Rb2CrCl4(100) surface (space group I4/mmm, tetragonal) (slab thickness = 12.4 Å) was studied in HSE12s (remark: doubtful), where its electron affinity (EA) equals 2.46 eV.
Within PBEsol+DMFT, neutral V_Ga in FeNi6Ga (space group P4/mmm, tetragonal) (32-atom supercell) is found to have a largest long-lived d-shell local moment in the paramagnetic state of 2.538 μB and a max. d-shell μ_inst of 2.765 μB.
Within DFT-PBEsol, Pd4Pt5 (space group I4/mmm) is found to have a volume of 14.8 Å³ per atom.
The (111) surface of CrRh3 (space group Pm-3m) (6.5 Å film) was studied in DFT-PBEsol, where its E_vac − EF equals 5.02 eV.
SnGe2Se2Te(110) surface (space group Cmc21, orthorhombic) (slab thickness = 5.7 Å) was studied in HSEsol, where its calculated band-gap energy equals 1.33 eV.
Within HISS, LaPt2Zn3 (space group P6/mmm, hexagonal) is found to have a DOS within ~0.4 eV of EF of 0.346 states/eV per atom.
Sn_Bi (site 4 of 5) in Bi5SbTe9 (space group P3m1, trigonal) (1 in every 15 substituted) was studied in rVV10, where its substitutional energy equals 0.18 eV.
Within DFT (r2SCAN), Nb5WMo4 (space group P4/mmm, tetragonal) (remark: doubtful) is found to have a DOS within ~0.2 eV of EF of 0.636 states/eV per atom.
Sb2Se3 (space group C2/m, monoclinic) was studied in BEEF-vdW, where its Voigt–Reuss–Hill shear modulus equals 11.21 GPa, its Young's modulus (Voigt–Reuss–Hill average) equals 27.54 GPa and its ν_VRH equals 0.229.
Hf4Zr3ScAl12 (space group P1) was studied in DFT-PBEsol, where its ΔEf equals -0.46 eV atom⁻¹.
Within SevenNet-l3i5 (machine-learned potential), CuGe2P3 (space group Imm2, orthorhombic) is found to have a Voigt–Reuss–Hill shear modulus of 32.24 GPa, a Young's modulus (Voigt–Reuss–Hill average) of 85.31 GPa, a ν_VRH of 0.323, a vL (polycrystal) of 5.378 km s⁻¹, a polycrystalline transverse sound velocity of 2.749 km s⁻¹ and a Debye temperature (elastic) of 340.2 K. In the lab, CuGe2P3 (phase not stated) shows a Debye temperature of 429 K (from elastic constants).
Pt substituting for Ti (site 1 of 2) in Ti2Si2MoC5 (space group P3m1) (1 in 8) was studied in DFT-PBEsol, where its substitutional energy equals 1.99 eV.
Within DFT (r2SCAN), BeHg4S2Se3 (space group Imm2, orthorhombic) is found to have a volume of 25.4 Å³ per atom.
Within r2SCAN+D3(BJ), In3GaAsSb3(11-20) surface (space group R3m, rhombohedral) (slab thickness = 4.5 Å) (remark: doubtful: it includes the strain energy of another functional's geometry) is found to have a surface energy per unit area of 0.48 J m⁻².
Within r2SCAN+D3(BJ)-ATM, neutral O_i in Rb2TiBr6 (space group Fm-3m, cubic) (36-atom supercell) is found to have a calculated widest DOS gap near the Fermi level EF of 1.593 eV and a calculated gap between the highest occupied and lowest unoccupied levels of 1.593 eV.
AgNiO2(001) surface (space group C2/c, monoclinic) (slab thickness = 5.0 Å) was studied in PBEsol+DMFT, where its calculated band-gap energy equals 0.00 eV.
CaPtSi(001) surface (space group P213, cubic) (slab thickness = 9.5 Å) was studied in r2SCAN+SOC, where its E_vac − EF equals 3.80 eV.
Cu_Ta in alpha-Ta2C (1 in every 18 substituted) was studied in r2SCAN+SOC, where its substitutional energy equals 3.35 eV.
Within DFT (LDA), Nb5In(101) surface (space group P4/mmm, tetragonal) (slab thickness = 9.6 Å) is found to have an E_vac − EF of 3.86 eV.
K2NaRhF6 (space group Fm-3m, cubic) was studied in HISS, where its calculated band-gap energy equals 5.92 eV.
Within DFT-PBEsol, Pb3Sn3S4Se2 (space group P-1, triclinic) is found to have a calculated gap between the highest occupied and lowest unoccupied levels of 0.018 eV.
Within TM, Cd_In in a sheet of InGeS3 (1 in every 8 substituted) is found to have an E_vac − EF of 6.30 eV.
A 2D form of HfSn2PtSe8 was studied in hybrid DFT (HSE06), where its calculated widest DOS gap near the Fermi level EF equals 1.623 eV and its calculated gap between the highest occupied and lowest unoccupied levels equals 1.623 eV.
Within hybrid DFT (HSE06), IrCo5Ni (space group I4mm, tetragonal) (remark: doubtful: it includes the strain energy of another functional's geometry) is found to have a ΔEf of -0.03 eV atom⁻¹.
Within DFT (LDA), In2AlSb3 (space group Imm2, orthorhombic) (remark: doubtful: the result may owe much to the strain of another method's geometry) is found to have a calculated band-gap energy of 0.00 eV.
Bi_Ag in Pd2AgTe4 (space group Fd-3m, cubic) (1 in every 8 substituted) was studied in r2SCAN+SOC (remark: doubtful: it includes the strain energy of another functional's geometry), where its substitutional energy equals 0.60 eV.
Within hybrid DFT (HSE06), a neutral Ta vacancy in TaNb2N3 (space group Imm2) (24-atom cell) is found to have a DOS within ~0.4 eV of EF of 0.190 states/eV per atom.
Within r2SCAN+D3(BJ), NbSn2S6 (space group R-3, rhombohedral) is found to have a unit-cell edge length a of 6.341 angstrom and a lattice parameter c of 17.45 angstrom.
Within hybrid DFT (HSE06), As_Pt in Pt2In3 (space group P-3m1, trigonal) (1 in every 12 substituted) is found to have a DOS within ~0.4 eV of EF of 0.215 states/eV per atom.
SrMgCu2Zn2 (space group P-3m1, trigonal) was studied in DFT (r2SCAN), where its volume equals 19.4 Å³ per atom.
Sb_Se in Cd3ZnS2Se2 (space group Cmm2, orthorhombic) (1 in every 8 substituted) was studied in optPBE-vdW, where its total magnetic moment per cell equals 0.986 μB and its maximum local spin moment equals 0.216 μB.
Within hybrid DFT (HSE06), a 2D form of CaTlBr3 is found to have a unit-cell edge length a of 4.321 angstrom, a b-axis length of 12.05 angstrom and a thickness excluding van der Waals radii of 4.129 angstrom.